First-principles data

When gaseous Ru(CO)2(PH3) (name: dicarbonyl(phosphine)ruthenium) is calculated with PBE0-D3(BJ)//ωB97X-D3(BJ) (remark: not checked against measurements), the vertical ionization potential is 6.90 eV, the AIE is 6.75 eV, the vertical first electron affinity is 0.97 eV, the AEA is 1.30 eV and the anion vertical detachment energy is 1.74 eV.